{"formula": "Sc5Zr3N8", "sg": "R-3m, #166", "xc": "the RPA on formation and cohesion (on r2SCAN's orbitals)", "cohesive energy by the RPA [eV per atom]": 6.75}
{"formula": "YZr4N4", "sg": "I4/m", "xc": "the RPA on formation and cohesion (on r2SCAN's orbitals)", "cohesive energy by the RPA [eV per atom]": 6.89}
{"formula": "MnFe2Co3", "sg": "P4/mmm, #123", "xc": "the RPA on formation and cohesion (on r2SCAN's orbitals)", "cohesive energy by the RPA [eV per atom]": 4.02}